* Ac2O(CN2)2 in C2/c: HSE06 calculated energy band gap 4.84 eV